Calculated properties

Calculations on the reaction Rh(cod)(Cp)* → Rh(cyclo[CCHCHCHCH])(cod)* + H* on Rh(111) precovered with 3.8 NH per nm² (1.57 nm² cell, cod: 1,5-cyclooctadiene) with optB88-vdW//rev-vdW-DF2 (remark: the same calculation in rev-vdW-DF2 missed its lab check on clean surfaces' barriers) yield an ETS − EIS, with the adsorbed reactant as initial state of 0.34 eV.
Calculations on the reaction AlBr3* → AlBr2* + Br* on Al/Sc-terminated Al3Sc(111) with r2SCAN+rVV10//rev-vdW-DF2 (remark: the same calculation in rev-vdW-DF2 missed its lab check) yield an ETS − EIS, with the adsorbed reactant as initial state of 0.12 eV and an apparent activation energy relative to the gas-phase reactant of -1.97 eV.
With r2SCAN+rVV10//rev-vdW-DF2, we obtain for SiBrCl₃(ads) → SiCl₃(ads) + Br(ads) on Si-terminated tetragonal WSi₂(112) (remark: the same calculation in rev-vdW-DF2 missed its lab check) an ETS − EIS, with the adsorbed reactant as initial state of 0.49 eV and an apparent activation energy relative to the gas-phase reactant of 0.03 eV.
Calculations on the reaction RuO(cymene)* → RuO* + cymene* on Ru(0001) (cymene: p-cymene) with optB88-vdW//rev-vdW-DF2 (remark: the same calculation in rev-vdW-DF2 missed its lab check; only an estimate, as no saddle converged) yield an ETS − EIS, with the adsorbed reactant as initial state of 1.34 eV.
Calculations on the reaction Mo((CH3)3CN)* → Mo* + (CH3)3CN* on Si-terminated hexagonal MoSi2(10-11) with RPBE//rev-vdW-DF2 (remark: the saddle has no imaginary mode on a rigid slab; the barrier may be too low, as DFT didn't follow the whole path) yield an ETS − EIS, with the adsorbed reactant as initial state of 1.12 eV.
With RPBE//rev-vdW-DF2, we obtain for the reaction WOCl3* → WCl3* + O* on W(110) (remark: the saddle has no imaginary mode on a rigid slab; further bonds break past the saddle) an ETS − EIS, with the adsorbed reactant as initial state of 0.94 eV.
Calculations on F atom transfer from adsorbed Al(CH₃)₃F to the Al-terminated Al₃Ta(110) surface, leaving Al(CH₃)₃* with rev-vdW-DF2 (remark: this method missed its lab check; only an estimate, as no saddle converged) yield an ETS − EIS, with the adsorbed reactant as initial state of 0.66 eV.
With RPBE//rev-vdW-DF2, we obtain for the TiF* → Ti* + F* step on the mixed N–Ti-terminated TiN(100) slab an ETS − EIS, with the adsorbed reactant as initial state of 1.42 eV.
Calculations on *CH₃CH₂CH₂C → *CH₃CH₂CHC + *H on the Al/Rh-terminated RhAl(110) facet with optB88-vdW//rev-vdW-DF2 (remark: the same calculation in rev-vdW-DF2 missed its lab check) yield an ETS − EIS, with the adsorbed reactant as initial state of 0.49 eV.
Calculations on *Hf(NH₂)Cl₄ → *Hf(NH)Cl₄ + *H on the Hf/N-terminated HfN(100) facet with RPBE//rev-vdW-DF2 (remark: the program warned about an electronic state) yield an ETS − EIS, with the adsorbed reactant as initial state of 1.43 eV.
Calculations on the bond scission of adsorbed MoOI that gives MoI* and O* on molybdenum (111) with optB88-vdW//rev-vdW-DF2 (remark: the same calculation in rev-vdW-DF2 missed its lab check) yield an ETS − EIS, with the adsorbed reactant as initial state of 0.84 eV.
With r2SCAN+rVV10//rev-vdW-DF2, we obtain for OH* dissociation to H* and O* on the Ni(111) surface (remark: the same calculation in rev-vdW-DF2 missed its lab check) an ETS − EIS, with the adsorbed reactant as initial state of 1.27 eV.
Calculations on H loss from adsorbed Mo(NH)(PF₃) to give MoN(PF₃)* and H* on β-Mo₂N(001) with Mo/N termination with rev-vdW-DF2 (remark: this method missed its lab check; the barrier may be far too high, as the path may not begin at the reactant's lowest pose) yield an ETS − EIS, with the adsorbed reactant as initial state of 1.40 eV.
With rev-vdW-DF2, we obtain for SiH₂Cl₂* ⟶ SiH₂Cl* + Cl* at the Ni-terminated (100) facet of δ-phase Ni₂Si (lattice constants b < a < c) (remark: this method missed its lab check; it probably has a faster way to split) an ETS − EIS, with the adsorbed reactant as initial state of 0.57 eV and an apparent activation energy relative to the gas-phase reactant of -1.28 eV.
Calculations on the reaction Al(CH3)F* → Al(CH3)* + F* on Al/Ir-terminated IrAl(110) with rev-vdW-DF2 (remark: this method missed its lab check) yield an ETS − EIS, with the adsorbed reactant as initial state of 0.89 eV.
With optB88-vdW//rev-vdW-DF2, we obtain for the surface reaction Al(N(CH₃)₂)[MeC(NMe)2]* → Al(N(CH₃)₂)* + MeC(NMe)2* on NiAl(110) terminated by Al and Ni (Me-amd: N,N'-dimethylacetamidinate) (remark: the same calculation in rev-vdW-DF2 missed its lab check; the saddle has no imaginary mode on a rigid slab; DFT didn't follow the whole path) an ETS − EIS, with the adsorbed reactant as initial state of 1.06 eV.